Calculated properties

Ca2NI in P63/mmc, +3% biaxial strain in the (10-10) plane, other dimensions held
functional: r2SCAN+D3(BJ)-ATM
remark: without LO-TO splitting
top optical phonon: 456 cm⁻¹

C1 Nb1 Ta1 in P31m
functional: SevenNet-0 (machine-learned potential)
elastic constant C44: 65.33 GPa
Poisson's ratio (Hill average): 0.398
longitudinal speed of sound in a polycrystal: 5.651 km/s
transverse speed of sound in a polycrystal: 2.330 km/s
elastic Debye temperature: 324.1 K

CdHgTe2 in Pmc21
functional: sX-LDA
calculated band gap: 0.49 eV

Ga1 O4 Sb1 in C2/m, in the unit cell of ScSbO4
functional: r2SCAN
remark: without LO-TO splitting
top optical phonon: 819 cm⁻¹

TaTiSi2 in Amm2
functional: PBEsol
density of states within about 0.2 eV of the Fermi level: 0.559 states/eV per atom
mean Fermi velocity: 4.090 10⁵ m/s
shear modulus (Hill average): 98.55 GPa
Young's modulus (Hill average): 251.0 GPa
Drude plasma energy (mean over directions): 4.488 eV
resistivity times mean free path, ρλ (mean over directions): 11.80 10⁻¹⁶ Ω m²

C2 Nb4 S1 Se1 Te2 in Cm
functional: r2SCAN+D3(BJ)
shortest distance from Se to its first shell of neighbours: 2.609 Å
longest distance from Se to its first shell of neighbours: 2.616 Å

Au1 Cu1 Hf2 in P4/mmm
functional: PET-OMAD-S (machine-learned potential)
shear modulus (Hill average): 20.29 GPa
Young's modulus (Hill average): 57.82 GPa
elastic constant C11: 142.8 GPa
elastic constant C12: 119.5 GPa
elastic constant C13: 139.6 GPa
elastic constant C33: 153.8 GPa

Mn1 Na2 S1 Sn1 Te3 in Cm
functional: r2SCAN
energy of formation: -0.71 eV per atom

N6 Ta1 W5 in P3m1
functional: HSE06
calculated band gap: 0.00 eV

Br4 Cs1 Cu2 Li1 in I222, +1% uniaxial deformation along [100], cell otherwise fixed
functional: r2SCAN
energy relative to the unstrained cell: 0.210 meV/atom
uniaxial stress, positive in tension: 0.205 GPa

Cd4 Mg1 Se5 in I-4m2
functional: optB86b-vdW
mean electron mass: 0.08 electron masses

ZrTi3N4O2 in Amm2
functional: r2SCAN+D3(BJ)-ATM
remark: doubtful
hole mass (harmonic mean over directions): 0.528 m_e

Cl3 Li7 O2 in I4/mmm
functional: rSCAN
volume: 12.4 Å³ per atom

In2Ga2Al3As7 in R3m
functional: PET-OMat-S (machine-learned potential)
bulk modulus: 58 GPa

Pb2 Pt1 S2 Se1 in C2/c
functional: PBEsol
density of states within about 0.4 eV of the Fermi level: 0.337 states/eV per atom

Au1 Cu2 P1 S4 in I-42m
functional: r2SCAN+D4
calculated smallest direct gap: 1.181 eV

Cs1 Li1 O2 Zn1 in I-4m2
functional: PBEsol
static permittivity: 15.0

Ga1 Si1 Ti1 in Cmcm, pressure: 6 GPa
functional: r2SCAN
remark: without LO-TO splitting
top optical phonon: 425 cm⁻¹

Al4 Ge1 Pt1 in P4/mmm
functional: PET-OMat-S (machine-learned potential)
energy of formation: -0.46 eV per atom

Al1 In1 N2 in R3m, (10-10)-plane biaxial strain: +3%
functional: PBEsol on HSE06 bands + spin-orbit coupling
electron mobility at 300 K (mean over directions): 1364 cm²/(V s)
electron mobility at 300 K (in the strained plane, on average): 1441 cm²/(V s)
electron mobility at 300 K (normal to the strained plane): 1209 cm²/(V s)
hole mobility at 300 K (mean over directions): 73.06 cm²/(V s)
hole mobility at 300 K (in the strained plane, on average): 26.42 cm²/(V s)
hole mobility at 300 K (normal to the strained plane): 166.3 cm²/(V s)

As1 Cu3 Se2 Te2 in C2, +3% uniaxial deformation along [001], cell otherwise fixed
functional: SevenNet-l3i5 (machine-learned potential)
remark: without LO-TO splitting
top optical phonon: 182 cm⁻¹

Mg3CdSe4 in Cmmm
functional: LDA (VWN)
calculated smallest direct gap: 0.674 eV

Br1 H4 I1 Li1 Na1 O2 in Pm, pressure: 4 GPa
functional: r2SCAN
lowest optical phonon at the zone centre (negative if imaginary): 74.53 cm⁻¹
mean electronic relative permittivity: 2.974
long-wavelength refractive index (mean over directions): 1.724

Pb2 Se1 Te1 in R-3m
functional: PET-OMAD-S (machine-learned potential)
remark: without LO-TO splitting
top optical phonon: 117 cm⁻¹